First-principles data

| compound | symmetry | functional | result |
|---|---|---|---|
| rhombohedral HgGa4As4Se | R3m | r2SCAN+rVV10 | density 6.05 g/cm³; energy above competing phases 17 meV/atom; cohesive energy 3.18 eV/atom |
| rhombohedral CdGa4As4S | R3m | DFT-r2SCAN | density 5.17 g/cm³; energy above competing phases 7 meV/atom; cohesive energy 3.20 eV/atom |
| orthorhombic VCr2C2 | Cmcm | DFT-PBEsol | density 6.64 g/cm³; energy above competing phases 87 meV/atom; states at Fermi level 0.70 per eV per atom |
| monoclinic In3AlN4 | Cm | DFT-r2SCAN | density 6.26 g/cm³; energy above competing phases 69 meV/atom; cohesive energy 4.16 eV/atom |
| monoclinic In2SnBi2 | C2/m | r2SCAN+rVV10 | density 8.60 g/cm³; energy above competing phases 91 meV/atom; cohesive energy 2.71 eV/atom; states at Fermi level 0.43 per eV per atom |
| rhombohedral ScSbTe3 | R3m | r2SCAN+rVV10 | density 5.86 g/cm³; energy above competing phases 15 meV/atom; cohesive energy 3.67 eV/atom |
| Mn8Co | I4/mmm | DFT-r2SCAN | density 6.56 g/cm³; energy above competing phases 8 meV/atom; cohesive energy 3.46 eV/atom; states at Fermi level 0.52 per eV per atom |
| hexagonal Mn5Ge3 | P63/mcm | DFT-r2SCAN | density 7.27 g/cm³; energy above competing phases -31 meV/atom; cohesive energy 3.66 eV/atom; states at Fermi level 0.41 per eV per atom |
| tetragonal Sc5GeS4 | I4/m | DFT-r2SCAN | density 3.85 g/cm³; energy above competing phases 5 meV/atom; cohesive energy 5.49 eV/atom; states at Fermi level 0.41 per eV per atom |
| orthorhombic Li9Ni4Sn11 | Cmmm | DFT-r2SCAN | density 6.03 g/cm³; energy above competing phases 59 meV/atom; cohesive energy 3.09 eV/atom; states at Fermi level 0.29 per eV per atom |
| Ti2ZnB2 | Cmmm | DFT-r2SCAN | density 5.45 g/cm³; energy above competing phases 8 meV/atom; cohesive energy 5.42 eV/atom; states at Fermi level 0.28 per eV per atom |
| tetragonal Ti2NbTl | P4/mmm | DFT-r2SCAN | density 8.81 g/cm³; cohesive energy 4.53 eV/atom; states at Fermi level 0.907 per eV per atom |